DFT results

1. low-density a-InGaZnO4 (5.24 g/cm³) with interstitial H, number of atoms: 168, sample index: 3, Fermi level: CBM, reference: ½H2: HSE (remark: a learned potential made the glass; the activation energy is too high, to judge by measurements) sum of the lowest formation energy and the long-range migration barrier, charge +1 0.08 eV